compound & case & functional & remark & result \\
\hline
theta-alumina & Al vacancy defect (v$_\text{Al}$), charge 0, spin 3/2, on the Al site with 4 O at a mean 1.77 Å, about C2 symmetry, nucleus: Al with 6 O at 1.82 to 1.95 Å, part of the defect, 3.58 Å from the atom with the most spin & HSE06 & the ground state is unsure & quadrupole coupling eQVzz/h of ²⁷Al 6.21 MHz; field-gradient asymmetry η 0.53; net spin on the atom (in its Voronoi cell) -0.009 electrons; net s spin on the atom (in its PAW sphere) -0.003 electrons; net p spin on the atom (in its PAW sphere) -0.005 electrons; net d spin on the atom (in its PAW sphere) -0.002 electrons \\
wurtzite aluminum nitride & Si replacing N (Si$_\text{N}$), charge +2, spin 3/2, about C3v symmetry, nucleus: Al with 4 N at 1.85 to 1.94 Å and 1 Al at 2.61 Å, 4.6 Å from the atom with the most spin, mean of 3 alike & r2SCAN on HSE06 geometries & the sign means little, as η is near 1 & quadrupole coupling eQVzz/h of ²⁷Al -7.81 MHz \\